Computed values

Ca2In (space group Pnma) by r2SCAN, from the optical spectrum -> Drude plasma frequency 1.98 eV
Li2Zn3Ga (space group P6_3/mmc) by r2SCAN, from the optical spectrum -> Drude plasma frequency 5.48 eV
NaAu (sodium auride) (space group Pm-3m) by r2SCAN, from the optical spectrum -> Drude plasma frequency 4.55 eV
LiAcSb2Se (space group I4/mmm) by r2SCAN+rVV10, from the optical spectrum -> Drude plasma frequency 5.40 eV
ThZn2 (space group P6/mmm) by r2SCAN, from the optical spectrum -> Drude plasma frequency 4.70 eV
SrCu2Ge (space group R-3m), wavelength: 633, thickness: 10 by PBEsol, from the optical spectrum -> Drude plasma frequency 5.06 eV
Li3Tl5Sb (space group P6_3/mcm) by r2SCAN, from the optical spectrum -> Drude plasma frequency 4.71 eV
BaMg2Pb2 (space group I4/mmm) by r2SCAN, from the optical spectrum -> Drude plasma frequency 2.70 eV
Ca2Pd2Ga (space group C2/c) by r2SCAN, from the optical spectrum -> Drude plasma frequency 2.93 eV
SrZnSb2 (space group P4/nmm), wavelength: 555, thickness: 10 by PBEsol, from the optical spectrum -> Drude plasma frequency 4.39 eV
LiMgGa (space group P-62m), wavelength: 250, thickness: 10 by PBE, from the optical spectrum -> Drude plasma frequency 4.89 eV
PtZnSi (space group Pnma) by r2SCAN, from the optical spectrum -> Drude plasma frequency 7.08 eV
LiPt8Ga16 (space group Fm-3m) by r2SCAN, from the optical spectrum -> Drude plasma frequency 7.95 eV
SrCaInN (space group Pmmn) by r2SCAN+rVV10, from the optical spectrum -> Drude plasma frequency 2.58 eV
CaAu (space group Pm-3m), wavelength: 633, thickness: 10 by PBEsol, from the optical spectrum -> Drude plasma frequency 6.93 eV
LiY2Ti2O5S2 (space group Immm) by r2SCAN, from the optical spectrum -> Drude plasma frequency 1.95 eV
CsRh2Ge2 (space group I4/mmm), wavelength: 633, thickness: 10 by r2SCAN+rVV10, from the optical spectrum -> Drude plasma frequency 3.34 eV
Nb4Mo3Pd (space group Im-3m) by r2SCAN+rVV10, from the optical spectrum -> Drude plasma frequency 5.57 eV
BaAlSiBi (space group I4/mmm), wavelength: 555, thickness: 10 by r2SCAN, from the optical spectrum -> Drude plasma frequency 4.45 eV
NaLi5Sn2 (space group P4/mmm) by r2SCAN, from the optical spectrum -> Drude plasma frequency 5.16 eV
SrRh6As4 (space group P-6m2) by r2SCAN, from the optical spectrum -> Drude plasma frequency 3.02 eV
Li2MgGa3 (space group R-3m) by r2SCAN, from the optical spectrum -> Drude plasma frequency 3.76 eV
LiN (space group Immm) by r2SCAN, from the optical spectrum -> Drude plasma frequency 3.82 eV
Cs4CdC16 (space group P-3m1) by r2SCAN, from the optical spectrum -> Drude plasma frequency 2.33 eV
Y2PdIn (space group Fm-3m) by r2SCAN, from the optical spectrum -> Drude plasma frequency 4.65 eV
Mg3TiC (space group P4/mmm) by r2SCAN, from the optical spectrum -> Drude plasma frequency 3.85 eV
LaAuSb2 (space group P4/nmm), wavelength: 633, thickness: 10 by PBEsol, from the optical spectrum -> Drude plasma frequency 4.37 eV
NaSrPt (space group Pnma), wavelength: 633, thickness: 10 by PBEsol, from the optical spectrum -> Drude plasma frequency 2.86 eV
Ba2Sr2Tl (space group I4/mmm) by r2SCAN, from the optical spectrum -> Drude plasma frequency 2.34 eV
NiSeI (space group Pmmn) by r2SCAN+rVV10, from the optical spectrum -> Drude plasma frequency 2.58 eV
Ca3Pd7B2 (space group R-3m) by r2SCAN, from the optical spectrum -> Drude plasma frequency 3.05 eV
YPt2In (space group Fm-3m), wavelength: 633, thickness: 10 by PBEsol, from the optical spectrum -> Drude plasma frequency 6.49 eV